| formula | symmetry | functional | result |
|---|---|---|---|
| C3H6P2O3 | No. 31 | r2SCAN+rVV10 | energy offset between the first and second valence bands 0.00 eV |
| Fr3Hg2F7 | I4/mmm | r²SCAN | m_e* 0.48 m₀ |
| TlCdMnBr5 | C2/c | r2SCAN+U+rVV10 | atomic volume 32 Å^3/atom |
| AlGaMo | No. 2 | r²SCAN | imaginary dielectric function ε_2 (interband only) at 0.5 eV 38; imaginary dielectric function ε_2 (interband only) at 0.75 eV 34; imaginary dielectric function ε_2 (interband only) at 1 eV 25; imaginary dielectric function ε_2 (interband only) at 1.25 eV 22; imaginary dielectric function ε_2 (interband only) at 1.5 eV 22; imaginary dielectric function ε_2 (interband only) at 2 eV 22 |
| OsYLi4O6 | No. 5 | r2SCAN shifted to the HSE06 gap | refractive index n (λ → ∞) 2.02; high-frequency dielectric constant ε_∞ 4.07; index of refraction at 589 nm 2.09; zero-frequency electronic birefringence Δn(0) 0.070; birefringence value (Δn) at λ = 589 nm 0.077; constringence 16 |
| Co3Fe2 | No. 166 | r²SCAN | average Bader volume of Fe 10.9 Å3; average Bader volume of Co 11.6 Å3 |
| Cr2BrCl3 | Pm | r2SCAN+U+rVV10 | Curie–Weiss θ -84 K |
| Ni2La2SbAs | No. 187 | r²SCAN | Bader partial charge averaged over La sites 1.55 e; Bader partial charge averaged over Ni sites -0.49 e; Bader partial charge averaged over Sb sites -0.91 e; Bader partial charge averaged over As sites -1.22 e |
| GaCdRb2Sb2 | No. 72 | r2SCAN+rVV10 | number of electrons in occupied 4p states per Ga atom 1.9; number of electrons in occupied 5s states per Sb atom 1.7; occupied Sb 5s band centre relative to E_F -9.36 eV; number of electrons in occupied 5p states per Sb atom 4.1; occupied Sb 5p band centre relative to E_F -2.55 eV |
| Pd4Zr3Si4 | No. 71 | r²SCAN | second-order elastic constant C11 275 GPa; second-order elastic constant C12 129 GPa; second-order elastic constant C13 114 GPa; second-order elastic constant C22 280 GPa; second-order elastic constant C23 104 GPa; second-order elastic constant C33 322 GPa |
| Au6Zr2Mg | No. 12 | r²SCAN | ε_1 at 633 nm 7.0; Im(ε) at 633 nm 19 |
| C14H18N2S6 | No. 2 | r2SCAN+rVV10 | energy offset between the first and second valence bands 0.17 eV |